Computed values

4H-silicon carbide, pair made of a carbon monovacancy and a silicon monovacancy (V_C–V_Si), at the hexagonal Si site and the quasi-cubic C site, total magnetic moment 2 μB (charge 0) and 1 μB (charge -1), metastable state of charge -1 / r2SCAN + one-dimensional multiphonon theory with HSE06 coupling (remark: the spin is unsure; other routes probably dominate; such values missed their lab check badly, and real capture can be far faster) / hole capture cross-section σp at 300 K via direct multiphonon emission, defect charge q = -1 before capture 1.1e-21 cm²
monoclinic HfO2 (P21/c), La on Hf's site next to interstitial H, net spin 1 μB at charge -1 and 0 μB at charge -2, in a metastable form at charge -1 / HSE06 + one-dimensional multiphonon theory (remark: one charge is never the lowest (negative U); depends on where the coupling is taken; such values missed their lab check badly, and real capture can be far faster) / σn (direct multiphonon, 300 K, q = -1) 4e-19 cm² / σn (direct multiphonon, 150 K, q = -1) 1.6e-20 cm² / σn (direct multiphonon, 450 K, q = -1) 2.7e-18 cm² / electron capture coefficient Cn at 300 K by direct multiphonon capture, initial charge state -1 3.7e-12 cm³/s / Eσ for electron capture near 300 K, initial charge state q = -1 0.13 eV